Calculated properties

With HSE06+D3(BJ), we obtain for aluminum substituting for platinum (site 3 of 4) in SnPt$_4$S$_7$Se$_3$ (P3m1) (on 1 of 12 sublattice sites) (remark: doubtful: it includes the strain energy of another functional's geometry) a ΔE$_{sub}$ of -1.3 eV.